Relaxed structures from a DFT study of these cases:
- an O vacancy with added H near the interface of amorphous Al2O3 on amorphous SiO2
- an O vacancy near the interface of amorphous Al2O3 on amorphous SiO2

They can include metastable forms and reference structures, such as a clean host or a free molecule. Learned potentials proposed many of the starting structures, and made any amorphous part.

A periodic cell (Al52HO147Si35, net moment 1 μB), relaxed in r2SCAN:
235
Lattice="11 0 0 0 11 0 0 0 24.3453" pbc="T T T"
Al 2.394 8.421 0.04
Al 5.36 1.002 0.134
Al 2.505 2.912 0.14
O 2.885 6.344 0.198
Si 7.134 7.42 0.247
O 1.05 1.955 0.362
Si 8.905 5.157 0.416
O 4.2 8.706 0.352
O 4.08 2.161 0.507
Al 6.004 4.818 0.587
O 2.394 10.302 0.59
Al 0.887 0.218 0.755
Al 10.522 2.811 0.846
O 7.657 4.351 1.142
O 9.447 1.537 1.175
O 6.075 6.546 1.177
Al 9.858 7.763 1.232
O 8.101 8.316 1.243
Al 3.847 10.012 1.61
O 5.149 0.195 1.739
O 9.547 6.041 1.653
O 1.877 8.008 1.691
O 2.641 3.701 1.766
Al 2.391 6.325 1.931
O 5.441 4.108 2.077
Al 4.175 2.95 2.182
O 10.921 3.544 2.402
O 0.627 10.868 2.504
Al 8.517 1.273 2.57
O 10.529 8.53 2.6
Al 7.423 9.099 2.83
O 7.507 10.841 2.785
O 1.192 5.543 2.939
Al 5.442 6.786 2.916
O 5.809 8.475 2.939
Al 1.267 9.195 2.876
Al 7.139 4.114 3.004
Al 10.321 5.147 2.999
O 7.093 2.276 3.103
Al 1.523 3.694 3.195
O 3.696 6.445 3.18
O 3.072 9.886 3.176
Al 5.937 0.866 3.266
O 4.42 1.991 3.633
O 8.764 4.383 3.703
Al 0.328 0.876 3.923
O 1.655 2.009 3.906
O 6.371 5.614 3.925
O 9.611 1.37 3.967
O 8.402 8.383 4.081
O 10.184 6.264 4.338
Al 10.213 7.994 4.334
O 2.778 4.081 4.427
O 0.991 8.551 4.512
Al 3.869 10.297 4.683
O 5.556 10.835 4.684
Al 3.046 5.766 4.777
Al 3.162 2.347 4.993
Al 9.41 2.388 5.408
O 10.864 3.359 5.413
Al 9.159 5.188 5.369
O 0.258 10.896 5.453
O 3 0.541 5.605
O 3.573 8.803 5.593
O 4.413 5.732 5.835
Al 6.237 5.941 5.755
Al 7.905 8.213 5.794
O 8.018 6.386 6.016
Al 1.891 8.337 5.967
O 8.384 3.659 6.087
O 1.997 6.592 6.114
O 6.124 7.739 6.101
O 7.983 10.04 6.104
Al 6.508 0.029 6.236
O 9.854 8.35 6.185
Al 9.701 10.429 6.436
Al 1.601 0.155 6.594
O 6.577 1.673 6.597
O 9.509 1.24 6.728
O 3.527 2.978 6.681
O 10.331 5.497 6.756
Al 4.757 8.514 6.856
Al 10.992 3.928 7.044
O 6.102 4.605 7.028
Al 7.108 3.174 7.167
Al 4.339 4.565 7.279
O 1.686 9.513 7.346
O 5.609 9.985 7.268
Al 9.849 6.932 7.635
O 1.264 1.472 7.695
O 1.555 4.241 7.714
Al 1.842 5.96 7.824
O 10.101 10.485 8.187
Al 10.505 1.311 8.327
Al 2.54 2.808 8.258
O 10.126 3.105 8.382
O 3.531 5.887 8.357
O 0.506 7.003 8.487
O 8.772 8.118 8.519
O 3.979 8.692 8.45
O 8.732 5.692 8.764
O 7.342 3.309 8.976
O 4.243 3.619 8.966
Al 2.46 9.359 9.002
Al 5.646 9.627 9.031
Al 8.91 9.711 9.227
Al 8.977 4.042 9.351
Al 7.749 6.995 9.4
O 7.291 10.364 9.356
O 5.098 0.363 9.559
O 6.217 7.894 9.579
Al 5.799 3.674 9.842
O 2.43 10.888 9.866
O 1.937 2.708 9.951
O 10.826 1.019 10.173
Al 3.691 5.395 10.161
O 1.76 5.471 10.229
Al 0.712 6.912 10.277
O 5.566 5.316 10.423
O 1.896 8.297 10.386
Al 6.668 0.71 10.453
Al 1.564 1.204 10.796
O 9.503 9.864 10.837
O 8.291 1.247 10.906
O 9.78 4.124 10.897
Al 4.068 10.839 10.887
O 5.895 2.452 11.129
O 7.765 6.743 11.142
Si 9.635 0.411 11.2
O 4.005 6.98 11.158
Al 5.859 7.017 11.199
O 10.305 7.243 11.163
Al 1.514 3.926 11.274
O 3.318 4.162 11.691
Si 2.889 8.016 11.723
O 5.765 10.906 11.859
O 3.048 0.758 12.042
Si 9.054 7.055 12.139
O 0.964 2.297 12.196
O 7.595 3.995 12.268
Si 9.188 4.268 12.398
H 3.342 9.181 12.484
Si 6.419 2.994 12.614
O 0.847 4.816 12.646
O 10.163 0.598 12.717
O 1.878 7.22 12.693
O 5.995 7.849 12.756
O 9.278 5.738 13.044
O 8.594 8.225 13.148
Si 10.789 1.975 13.312
Si 3.698 3.994 13.281
Si 6.081 0.227 13.428
O 9.725 3.156 13.408
O 5.306 3.905 13.364
O 6.804 1.686 13.488
Si 1.573 5.878 13.579
Si 3.234 1.002 13.663
Si 7.097 8.435 13.774
O 3.15 2.596 13.919
O 6.948 10.046 14.049
O 4.64 0.379 14.143
O 3.011 5.234 14.077
O 2.124 0.152 14.459
O 0.637 6.365 14.776
O 0.173 1.726 14.852
O 7.011 7.757 15.241
Si 1.068 0.617 15.601
Si 10.959 6.513 16.215
O 0.235 10.376 16.162
O 10.331 7.993 16.434
O 9.777 5.43 16.462
O 1.854 1.306 16.808
Si 6.843 7.856 16.839
O 5.377 7.29 17.229
O 1.125 6.286 17.297
Si 10.67 9.338 17.263
O 7.062 9.432 17.296
O 8.141 1.196 17.607
O 7.782 6.746 17.554
O 1.713 3.742 17.664
Si 8.817 5.533 17.773
O 3.183 8.321 17.913
O 8.167 4.03 17.979
O 9.421 9.972 18.043
Si 1.876 2.216 18.122
Si 7.944 10.595 18.072
Si 1.85 5.235 18.262
O 3.406 5.689 18.286
Si 4.203 7.114 18.291
O 0.696 8.988 18.447
Si 7.995 2.526 18.598
O 3.303 2 18.86
O 9.729 6.083 19.005
Si 2.191 8.991 18.992
O 0.746 1.707 19.195
O 6.51 2.287 19.238
O 2.624 10.504 19.252
O 7.274 10.766 19.551
O 1.093 5.213 19.705
O 4.714 7.277 19.838
Si 3.326 0.777 19.926
O 9.047 2.426 19.854
O 4.827 0.398 20.245
Si 6.329 0.949 20.16
Si 10.659 5.732 20.288
O 2.327 8.106 20.345
Si 0.792 1.393 20.804
O 9.705 4.7 21.079
Si 3.663 7.524 21.059
O 2.375 1.211 21.19
Si 9.581 3.128 21.23
O 10.95 0.112 21.286
O 0.001 6.819 21.399
O 0.085 2.62 21.573
O 6.64 1.339 21.666
O 3.378 6.196 21.918
O 4.303 8.636 22.043
O 9.925 8.963 22.13
O 8.584 2.817 22.458
Si 10.105 10.502 22.546
Si 0.024 7.866 22.615
O 8.667 0.202 22.749
Si 7.722 1.502 22.837
O 1.533 8.363 22.914
O 2.497 4.069 23.245
Si 3.435 5.367 23.303
Si 5.06 9.152 23.341
O 5.135 10.724 23.366
O 6.473 8.365 23.501
O 4.967 4.912 23.601
O 8.013 6.236 23.88
O 10.846 10.509 23.964
O 10.511 7.357 24.063
O 6.886 1.735 24.196
O 10.017 4.18 24.222

A periodic cell (Al52HO147Si35, charge -1), relaxed in r2SCAN:
235
Lattice="11 0 0 0 11 0 0 0 24.3453" pbc="T T T"
Al 2.351 8.505 0.037
Al 5.365 1.021 0.127
Al 2.477 2.904 0.133
O 2.868 6.341 0.208
O 0.999 1.97 0.337
Si 7.109 7.445 0.263
O 4.155 8.758 0.324
Si 8.864 5.177 0.428
O 4.066 2.167 0.486
Al 5.958 4.839 0.606
O 2.35 10.355 0.582
Al 0.816 0.243 0.765
Al 10.48 2.83 0.849
O 7.613 4.372 1.145
O 9.433 1.53 1.191
O 6.038 6.569 1.174
Al 9.843 7.771 1.244
O 8.087 8.334 1.253
Al 3.815 10.062 1.603
O 5.139 0.221 1.735
O 9.51 6.056 1.662
O 1.854 8.058 1.68
O 2.603 3.663 1.761
Al 2.357 6.373 1.923
O 5.397 4.112 2.082
Al 4.144 2.939 2.181
O 10.881 3.563 2.401
O 0.581 10.895 2.518
Al 8.49 1.295 2.592
O 10.515 8.534 2.611
Al 7.407 9.12 2.849
O 7.482 10.862 2.805
O 1.157 5.562 2.899
Al 5.408 6.82 2.919
O 5.79 8.503 2.914
Al 1.237 9.224 2.893
Al 7.104 4.136 3.019
Al 10.282 5.163 3.012
O 7.057 2.296 3.097
Al 1.491 3.714 3.182
O 3.661 6.482 3.162
O 3.035 9.939 3.162
Al 5.912 0.876 3.304
O 4.377 1.988 3.638
O 8.73 4.404 3.709
O 1.599 2.043 3.923
O 6.344 5.642 3.898
Al 0.286 0.894 3.958
O 9.574 1.4 3.99
O 8.393 8.417 4.096
O 2.749 4.112 4.402
O 10.168 6.277 4.351
Al 10.198 8.01 4.365
O 0.967 8.593 4.53
Al 3.819 10.344 4.684
O 5.517 10.833 4.712
Al 3.015 5.799 4.766
Al 3.114 2.379 5.002
Al 9.359 2.401 5.449
Al 9.148 5.189 5.4
O 10.792 3.4 5.465
O 3.549 8.833 5.548
O 0.209 10.917 5.483
O 2.946 0.579 5.609
Al 6.215 5.961 5.737
O 4.395 5.773 5.791
Al 7.891 8.22 5.811
O 7.986 6.393 6.001
Al 1.883 8.381 5.991
O 8.34 3.675 6.114
O 1.961 6.625 6.071
O 6.111 7.778 6.051
O 9.821 8.369 6.208
O 7.918 10.038 6.161
Al 6.431 0.015 6.319
O 6.542 1.685 6.521
Al 9.642 10.447 6.477
Al 1.56 0.197 6.63
O 3.49 3.019 6.671
O 9.461 1.257 6.761
O 10.304 5.528 6.779
Al 4.736 8.523 6.807
O 6.062 4.613 6.974
Al 10.905 3.938 7.125
Al 7.041 3.172 7.176
Al 4.316 4.601 7.262
O 1.708 9.565 7.364
O 5.497 10.003 7.377
O 1.181 1.55 7.666
O 1.492 4.281 7.715
Al 9.845 6.938 7.698
Al 1.828 5.992 7.777
Al 2.493 2.87 8.248
O 9.995 10.496 8.227
O 3.513 5.916 8.269
O 3.918 8.444 8.34
Al 10.451 1.319 8.374
O 10.068 3.111 8.493
O 0.522 7.032 8.488
O 8.733 8.102 8.567
O 8.746 5.637 8.792
O 7.228 3.262 8.957
O 4.11 3.725 8.977
Al 2.632 9.424 8.994
Al 5.545 9.403 9.176
Al 8.771 9.729 9.251
Al 7.769 6.913 9.443
O 7.134 10.382 9.375
Al 8.818 3.97 9.452
O 2.574 0.077 9.627
O 6.225 7.748 9.62
O 5.251 1.475 9.717
O 1.906 2.76 9.935
Al 5.637 3.345 9.943
Al 3.758 5.379 10.039
O 10.977 0.898 10.162
O 1.839 5.507 10.234
Al 0.797 6.968 10.263
Al 6.818 0.894 10.409
O 5.569 5.177 10.427
O 1.987 8.374 10.401
Al 4.274 0.166 10.518
O 8.512 1.33 10.538
Al 1.659 1.22 10.745
O 9.41 9.88 10.854
Si 9.707 0.421 11.125
O 9.345 4.088 11.089
O 4.045 6.93 11.112
O 10.366 7.3 11.124
O 7.828 6.668 11.185
Al 5.892 6.833 11.235
Al 1.623 3.943 11.279
O 6.352 2.739 11.457
Si 2.983 7.994 11.715
O 5.965 0.096 11.785
O 3.379 4.064 11.755
O 3.124 0.737 11.894
Si 9.131 7.092 12.127
O 1.009 2.282 12.175
H 3.567 9.178 12.322
O 0.883 4.877 12.565
O 10.059 0.708 12.671
Si 9.154 4.356 12.661
O 1.993 7.257 12.75
O 6.015 7.732 12.763
Si 6.523 3.103 13.01
O 9.479 5.868 13.104
O 8.604 8.262 13.108
O 7.641 4.21 13.195
Si 10.838 1.994 13.293
Si 6.147 0.258 13.387
Si 3.667 3.905 13.36
Si 3.256 0.913 13.532
O 9.938 3.273 13.539
Si 1.598 5.884 13.561
O 6.858 1.679 13.745
O 5.237 3.852 13.651
Si 7.104 8.402 13.742
O 3.094 2.478 13.914
O 4.657 0.31 14.018
O 6.917 10.001 14.005
O 2.953 5.147 14.132
O 2.151 0.028 14.322
O 0.223 1.609 14.81
O 0.663 6.374 14.764
O 7.045 7.739 15.231
Si 1.157 0.517 15.51
O 0.338 10.291 16.136
Si 10.987 6.471 16.199
O 9.795 5.399 16.447
O 10.363 7.944 16.462
O 1.967 1.23 16.703
Si 6.858 7.82 16.822
O 5.398 7.228 17.228
Si 10.709 9.309 17.246
O 1.144 6.195 17.285
O 7.066 9.395 17.302
O 8.145 1.172 17.562
O 7.809 6.729 17.554
O 1.675 3.64 17.673
Si 8.838 5.509 17.756
O 8.178 4.009 17.948
O 3.138 8.154 17.86
Si 1.898 2.096 18.045
O 9.445 9.971 17.981
Si 7.96 10.573 18.036
Si 1.857 5.138 18.25
O 3.428 5.563 18.272
Si 4.207 7.002 18.265
Si 8.01 2.503 18.55
O 0.706 8.989 18.468
O 3.308 1.94 18.835
Si 2.224 8.919 18.939
O 9.745 6.032 19.009
O 0.766 1.489 19.075
O 2.798 10.4 19.096
O 6.524 2.272 19.191
O 7.309 10.761 19.527
O 1.109 5.165 19.701
O 9.069 2.394 19.801
O 4.696 7.211 19.818
Si 3.365 0.685 19.861
Si 6.365 0.948 20.132
O 4.867 0.396 20.259
Si 10.674 5.676 20.292
O 2.339 8.105 20.336
Si 0.789 1.28 20.704
Si 3.67 7.511 21.049
O 2.352 1.009 21.107
O 9.714 4.64 21.082
Si 9.657 3.056 21.174
O 10.831 0.122 21.277
O 0.208 2.618 21.383
O 0.018 6.752 21.421
O 6.703 1.384 21.62
O 3.366 6.203 21.93
O 4.33 8.638 22.006
O 9.933 8.909 22.105
O 8.781 2.628 22.456
Si 10.051 10.448 22.547
Si 0.03 7.827 22.616
O 8.568 0.043 22.787
Si 7.754 1.434 22.828
O 1.53 8.363 22.896
O 2.478 4.071 23.243
Si 3.413 5.372 23.315
Si 5.044 9.179 23.324
O 5.129 10.753 23.342
O 6.452 8.394 23.518
O 4.948 4.915 23.599
O 7.993 6.268 23.887
O 10.817 10.496 23.951
O 10.522 7.36 24.08
O 6.897 1.74 24.159
O 9.962 4.194 24.223

A periodic cell (Al52HO147Si35, net moment 1 μB), relaxed in r2SCAN:
235
Lattice="11 0 0 0 11 0 0 0 24.3453" pbc="T T T"
Al 5.381 1.025 0.131
Al 2.378 8.448 0.058
Al 2.494 2.911 0.152
O 2.871 6.356 0.237
O 1.023 1.969 0.341
Si 7.105 7.45 0.265
O 4.176 8.754 0.347
Si 8.864 5.179 0.44
O 4.097 2.191 0.501
Al 5.958 4.856 0.618
O 2.352 10.328 0.596
Al 0.827 0.233 0.728
Al 10.496 2.825 0.833
O 9.454 1.519 1.173
O 7.61 4.375 1.157
O 6.043 6.582 1.199
Al 9.833 7.77 1.249
O 8.078 8.338 1.261
Al 3.81 10.059 1.613
O 5.131 0.222 1.742
O 9.507 6.055 1.681
O 1.862 8.041 1.71
O 2.615 3.669 1.788
Al 2.363 6.359 1.959
O 5.402 4.144 2.11
Al 4.162 2.953 2.194
O 10.897 3.55 2.397
O 0.592 10.893 2.489
Al 8.491 1.29 2.557
O 10.498 8.556 2.609
Al 7.398 9.119 2.847
O 7.481 10.861 2.797
O 1.164 5.549 2.94
Al 5.412 6.812 2.943
Al 1.237 9.228 2.88
Al 7.107 4.14 3.026
Al 10.297 5.15 3.013
O 5.784 8.499 2.975
O 7.065 2.296 3.099
Al 1.497 3.701 3.208
O 3.665 6.469 3.208
O 3.051 9.927 3.192
Al 5.915 0.879 3.283
O 4.397 2.005 3.653
O 8.739 4.387 3.715
Al 0.294 0.899 3.909
O 1.621 2.027 3.944
O 6.353 5.65 3.948
O 9.583 1.405 3.955
O 8.372 8.412 4.104
O 10.157 6.282 4.344
Al 10.181 8.012 4.341
O 2.747 4.098 4.447
O 0.967 8.561 4.506
Al 3.848 10.322 4.708
O 5.537 10.87 4.72
Al 3.022 5.778 4.804
Al 3.145 2.373 5.022
Al 9.366 2.447 5.377
O 10.805 3.443 5.393
Al 9.144 5.207 5.388
O 0.22 10.911 5.43
O 2.975 0.564 5.634
O 3.55 8.821 5.618
O 4.397 5.764 5.844
Al 6.219 5.978 5.785
Al 7.876 8.243 5.82
O 8.002 6.418 6.027
Al 1.861 8.342 5.956
O 8.327 3.688 6.086
O 1.97 6.606 6.138
O 7.934 10.065 6.133
O 6.098 7.771 6.202
O 9.825 8.382 6.188
Al 6.468 0.066 6.294
Al 9.664 10.465 6.401
Al 1.551 0.18 6.591
O 9.451 1.278 6.685
O 6.515 1.704 6.702
O 3.545 3.026 6.706
O 10.31 5.527 6.78
Al 4.697 8.546 6.916
Al 10.998 3.96 7.041
O 6.089 4.657 7.055
Al 7.081 3.218 7.207
Al 4.33 4.618 7.308
O 1.649 9.517 7.318
O 5.518 10.043 7.316
O 1.174 1.549 7.618
Al 9.823 6.961 7.645
O 1.562 4.267 7.718
Al 1.825 5.988 7.873
O 10.112 10.525 8.137
Al 10.439 1.364 8.268
Al 2.536 2.785 8.258
O 10.089 3.154 8.364
O 3.534 5.972 8.355
O 0.477 7.06 8.505
O 8.756 8.149 8.53
O 3.949 8.758 8.556
O 8.741 5.739 8.818
O 7.333 3.389 9.009
O 4.272 3.764 9.043
Al 2.359 9.368 8.983
Al 5.694 9.576 9.052
Al 8.916 9.763 9.169
O 7.309 10.437 9.194
Al 8.978 4.074 9.386
Al 7.759 7.037 9.459
O 6.223 7.934 9.661
O 2.212 10.965 9.691
O 1.835 2.78 9.947
Al 5.84 3.715 9.931
O 5.109 10.965 9.986
Al 3.703 0.886 10.085
O 10.734 1.081 10.12
Al 3.729 5.426 10.144
O 1.754 5.543 10.201
Al 0.671 6.96 10.293
O 1.873 8.332 10.419
Al 6.764 0.573 10.527
O 5.609 5.355 10.514
O 8.309 1.403 10.724
Al 1.345 1.304 10.799
O 9.445 9.939 10.799
O 9.803 4.186 10.93
O 4.016 7.023 11.139
Si 9.553 0.49 11.152
O 5.83 2.363 11.155
O 7.78 6.817 11.198
Al 1.482 4.026 11.272
Al 5.88 7.029 11.304
O 10.326 7.314 11.273
O 3.308 4.206 11.668
Si 2.913 8.059 11.724
O 2.959 0.964 11.75
O 6.675 10.633 11.968
H 3.509 9.329 12.12
O 0.866 2.404 12.196
O 7.587 3.92 12.192
Si 9.045 7.125 12.222
Si 9.152 4.306 12.414
Si 6.419 2.931 12.641
O 0.877 4.98 12.622
O 10.069 0.692 12.672
O 2.026 7.36 12.857
O 5.987 7.795 12.892
O 9.205 5.765 13.083
Si 3.723 3.998 13.246
O 8.567 8.281 13.239
Si 10.726 2.033 13.324
O 5.331 3.916 13.332
Si 6.27 0.13 13.41
Si 3.261 1.004 13.375
O 9.701 3.241 13.477
O 4.665 0.293 13.631
O 6.818 1.683 13.584
Si 1.646 5.949 13.619
O 3.206 2.562 13.813
Si 7.073 8.415 13.923
O 3.049 5.213 14.085
O 2.156 0.167 14.216
O 6.814 9.975 14.393
O 0.194 1.696 14.817
O 0.708 6.364 14.836
O 7.081 7.633 15.345
Si 1.175 0.582 15.454
O 0.361 10.335 16.049
Si 0.018 6.484 16.272
O 9.803 5.435 16.489
O 10.428 7.975 16.483
O 2.015 1.258 16.642
Si 6.884 7.777 16.937
Si 10.756 9.376 17.21
O 5.429 7.16 17.303
O 1.151 6.173 17.368
O 7.082 9.357 17.391
O 8.136 1.169 17.572
O 1.647 3.608 17.695
O 7.851 6.723 17.692
Si 8.875 5.492 17.824
O 3.128 8.048 17.843
O 9.478 10.013 17.939
Si 1.91 2.062 18.029
O 8.21 3.993 17.962
Si 7.978 10.572 18.067
Si 1.872 5.089 18.303
O 3.452 5.483 18.303
Si 4.211 6.931 18.304
O 0.778 9.117 18.423
Si 8.027 2.494 18.571
O 3.309 1.92 18.839
Si 2.284 8.919 18.896
O 0.774 1.38 19.006
O 2.999 10.347 18.978
O 9.802 5.961 19.076
O 6.542 2.285 19.216
O 7.347 10.78 19.566
Si 3.409 0.638 19.829
O 9.089 2.371 19.818
O 1.161 5.106 19.769
O 4.667 7.186 19.855
Si 6.398 0.97 20.171
O 4.898 0.438 20.319
O 2.333 8.155 20.329
Si 10.725 5.608 20.361
Si 0.783 1.176 20.638
O 2.329 0.839 21.042
Si 3.638 7.53 21.069
O 10.753 0.082 21.213
Si 9.723 2.983 21.194
O 9.771 4.572 21.16
O 0.283 2.549 21.316
O 0.068 6.694 21.476
O 6.753 1.43 21.65
O 3.328 6.227 21.957
O 4.316 8.649 22.023
O 9.952 8.856 22.103
O 8.917 2.5 22.507
Si 10.031 10.404 22.515
Si 0.057 7.799 22.638
O 8.53 10.942 22.796
Si 7.799 1.38 22.861
O 1.551 8.347 22.919
O 2.474 4.085 23.273
Si 3.405 5.387 23.331
Si 5.044 9.185 23.332
O 5.131 10.759 23.352
O 6.45 8.392 23.517
O 4.943 4.94 23.616
O 7.992 6.27 23.901
O 10.836 10.515 23.894
O 10.54 7.352 24.107
O 6.94 1.701 24.193
O 9.962 4.199 24.234

A periodic cell (Al52HO147Si35, net moment 1 μB), relaxed in r2SCAN:
235
Lattice="11 0 0 0 11 0 0 0 24.3453" pbc="T T T"
Al 2.389 8.419 0.042
Al 5.353 1.004 0.134
Al 2.498 2.912 0.142
O 2.88 6.346 0.202
Si 7.128 7.419 0.255
O 1.044 1.954 0.368
Si 8.9 5.156 0.421
O 4.195 8.707 0.358
O 4.072 2.161 0.509
Al 6 4.818 0.59
O 2.389 10.303 0.592
Al 0.883 0.217 0.762
Al 10.516 2.81 0.852
O 7.652 4.35 1.149
O 9.44 1.536 1.182
O 6.067 6.546 1.184
Al 9.853 7.763 1.238
O 8.095 8.313 1.252
Al 3.84 10.013 1.613
O 5.144 0.194 1.738
O 9.543 6.041 1.658
O 1.869 8.007 1.693
O 2.635 3.703 1.768
Al 2.385 6.325 1.938
O 5.435 4.108 2.079
Al 4.168 2.951 2.182
O 10.914 3.541 2.409
O 0.623 10.863 2.509
Al 8.512 1.271 2.577
O 10.524 8.526 2.609
Al 7.419 9.094 2.841
O 7.503 10.838 2.79
O 1.183 5.541 2.939
Al 5.434 6.782 2.924
Al 1.262 9.19 2.883
Al 7.133 4.113 3.009
Al 10.315 5.145 3.004
O 5.805 8.47 2.953
O 7.088 2.275 3.105
Al 1.517 3.694 3.197
O 3.686 6.445 3.191
O 3.068 9.878 3.18
Al 5.93 0.866 3.262
O 4.415 1.991 3.632
O 8.758 4.384 3.708
Al 0.324 0.875 3.924
O 1.652 2.006 3.905
O 6.36 5.609 3.931
O 9.607 1.367 3.975
O 8.398 8.374 4.09
O 10.185 6.257 4.348
Al 10.209 7.986 4.343
O 2.769 4.08 4.43
O 0.991 8.54 4.518
Al 3.867 10.287 4.686
O 5.553 10.832 4.677
Al 3.036 5.763 4.793
Al 3.158 2.345 4.992
Al 9.412 2.38 5.42
O 10.867 3.348 5.423
Al 9.153 5.184 5.376
O 0.257 10.891 5.452
O 3 0.536 5.602
O 3.568 8.799 5.607
O 4.407 5.725 5.842
Al 6.23 5.936 5.763
Al 7.904 8.204 5.804
O 8.008 6.378 6.013
Al 1.883 8.325 5.977
O 8.385 3.651 6.091
O 1.994 6.585 6.145
O 6.119 7.731 6.132
O 7.989 10.036 6.098
Al 6.52 0.03 6.215
O 9.854 8.345 6.193
Al 9.706 10.416 6.44
Al 1.601 0.152 6.588
O 6.575 1.671 6.591
O 9.509 1.228 6.737
O 3.522 2.97 6.678
O 10.32 5.491 6.768
Al 4.751 8.522 6.87
Al 10.995 3.927 7.049
O 6.098 4.598 7.034
Al 7.106 3.169 7.167
Al 4.334 4.557 7.285
O 1.688 9.514 7.347
O 5.624 9.99 7.25
O 1.269 1.457 7.704
O 1.559 4.233 7.718
Al 9.853 6.92 7.665
Al 1.839 5.952 7.872
O 10.118 10.472 8.19
Al 10.508 1.304 8.331
Al 2.541 2.8 8.262
O 10.129 3.099 8.386
O 3.541 5.882 8.373
O 0.494 6.992 8.518
O 8.76 8.114 8.524
O 4.004 8.749 8.482
O 8.715 5.689 8.773
O 7.344 3.294 8.976
O 4.246 3.59 8.958
Al 2.448 9.372 8.999
Al 5.692 9.63 8.999
Al 8.929 9.703 9.232
O 7.318 10.384 9.344
Al 8.976 4.038 9.351
Al 7.74 6.995 9.418
O 5.096 0.266 9.603
O 6.218 7.921 9.609
Al 5.799 3.668 9.835
O 2.455 10.884 9.908
O 1.932 2.693 9.954
O 10.82 1.007 10.181
Al 3.683 5.399 10.184
O 1.754 5.455 10.213
Al 0.736 6.924 10.327
O 1.919 8.291 10.346
O 5.568 5.308 10.413
Al 6.672 0.691 10.478
Al 1.553 1.199 10.81
O 9.503 9.854 10.847
O 8.287 1.232 10.945
O 9.781 4.114 10.896
H 4.091 9.237 11.014
Al 4.054 10.881 10.953
O 5.889 2.436 11.119
Si 9.636 0.398 11.218
O 7.748 6.732 11.156
O 3.995 6.941 11.187
Al 5.843 7.004 11.216
O 10.283 7.236 11.153
Al 1.501 3.92 11.268
O 3.308 4.145 11.685
Si 2.928 8.086 11.732
O 5.751 10.922 11.893
O 3.035 0.772 12.091
Si 9.044 7.049 12.144
O 0.953 2.297 12.2
O 7.588 3.992 12.247
Si 9.181 4.262 12.393
Si 6.412 2.995 12.605
O 0.838 4.809 12.645
O 1.827 7.209 12.592
O 10.175 0.584 12.731
O 5.988 7.868 12.756
O 9.271 5.729 13.046
O 8.587 8.222 13.151
Si 10.783 1.974 13.319
O 5.298 3.91 13.346
Si 3.687 4.008 13.278
O 9.706 3.144 13.404
Si 6.079 0.243 13.459
O 6.804 1.702 13.497
Si 1.564 5.902 13.544
Si 3.232 1.022 13.71
Si 7.092 8.444 13.777
O 3.141 2.62 13.946
O 3.01 5.269 14.046
O 6.952 10.057 14.061
O 4.646 0.41 14.184
O 2.129 0.167 14.504
O 0.642 6.4 14.753
O 0.168 1.737 14.861
O 7.004 7.76 15.24
Si 1.052 0.631 15.625
Si 10.966 6.525 16.196
O 0.213 10.389 16.174
O 9.789 5.435 16.448
O 10.329 7.999 16.432
O 1.826 1.318 16.839
Si 6.848 7.857 16.839
O 5.383 7.299 17.238
O 1.135 6.296 17.276
Si 10.666 9.338 17.272
O 7.071 9.433 17.296
O 7.786 6.74 17.541
O 8.154 1.192 17.613
O 1.712 3.758 17.673
Si 8.828 5.532 17.759
O 3.198 8.347 17.928
O 8.184 4.026 17.97
Si 1.866 2.235 18.145
O 9.421 9.962 18.069
Si 7.948 10.592 18.081
Si 1.853 5.255 18.256
O 3.409 5.707 18.284
Si 4.208 7.129 18.299
O 0.702 8.984 18.445
Si 8.003 2.527 18.599
O 3.296 2.014 18.874
O 9.734 6.087 18.993
Si 2.192 9.002 19.003
O 0.74 1.739 19.225
O 6.514 2.289 19.232
O 2.603 10.52 19.277
O 7.267 10.767 19.554
O 1.1 5.243 19.701
O 4.717 7.28 19.849
Si 3.32 0.791 19.94
O 9.046 2.43 19.862
O 4.823 0.404 20.241
Si 6.325 0.955 20.157
Si 10.66 5.748 20.281
O 2.327 8.11 20.35
Si 0.792 1.406 20.83
O 9.715 4.708 21.072
Si 3.661 7.525 21.065
O 2.378 1.233 21.21
Si 9.572 3.139 21.238
O 10.967 0.109 21.301
O 10.986 6.838 21.393
O 0.065 2.616 21.609
O 6.632 1.344 21.664
O 3.373 6.197 21.923
O 4.296 8.636 22.053
O 9.91 8.974 22.14
O 8.554 2.85 22.454
Si 0.01 7.875 22.618
Si 10.103 10.513 22.555
O 8.676 0.237 22.745
Si 7.712 1.522 22.835
O 1.521 8.366 22.92
O 2.49 4.071 23.249
Si 3.429 5.368 23.308
Si 5.057 9.153 23.348
O 5.133 10.725 23.368
O 6.469 8.365 23.509
O 4.961 4.912 23.606
O 8.004 6.233 23.886
O 10.834 10.509 23.978
O 10.498 7.358 24.064
O 6.876 1.745 24.195
O 10.011 4.179 24.227
